Calculated properties

formula & symmetry & method & result \\
\hline
tetragonal bismuth oxyselenide & I4/mmm, #139 & r2SCAN+rVV10 & total magnetic moment per atom 0.00 μB per atom \\
As2TeSe & P21/m & vdW-DF-cx & density ρ 6.01 g/cc; density of states at the Fermi level 0.274 per eV per atom \\